- SrAl2Ge2 (P-3m1): r2SCAN density 4.12 g/cm³, energy above competing phases -134 meV/atom, cohesive energy 3.84 eV/atom, states at Fermi level 0.05 per eV per atom
- Li3MnF5 (Cmc2_1): PBE density 2.74 g/cm³, energy above competing phases 33 meV/atom, cohesive energy 4.33 eV/atom
- Pb2Sb2Te5 (P-3m1): r2SCAN density 6.76 g/cm³, energy above competing phases 60 meV/atom, cohesive energy 2.69 eV/atom, states at Fermi level 0.09 per eV per atom
- La3MnI3 (P21/m): PBE density 5.48 g/cm³, energy above competing phases 70 meV/atom, cohesive energy 3.79 eV/atom, states at Fermi level 0.79 per eV per atom
- BaYAlSe4 (P2_1): r2SCAN+rVV10 density 4.88 g/cm³, energy above competing phases 52 meV/atom, cohesive energy 4.89 eV/atom
- K2LiAs (Cmcm): r2SCAN density 2.19 g/cm³, energy above competing phases -2 meV/atom, cohesive energy 2.13 eV/atom
- ScZrIn2 (P4/mmm): r2SCAN density 6.88 g/cm³, cohesive energy 4.12 eV/atom, states at Fermi level 0.567 per eV per atom
- Y4Pd3Sb4 (P-43m): PBE density 6.96 g/cm³, energy above competing phases 24 meV/atom, cohesive energy 4.63 eV/atom, states at Fermi level 0.121 per eV per atom